Computed values

the gas-phase Ta(CH3)2Br3···Al(CH3)3 adduct formed prior to ligand exchange to Ta(CH3)3Br2 and Al(CH3)2Br (singlet) was studied in ωB97X-D3(BJ), where its d(Al–Br) for the bond formed by the reaction equals 2.74 angstrom and its Mayer bond order of the Al–Br bond formed in the reaction equals 0.26.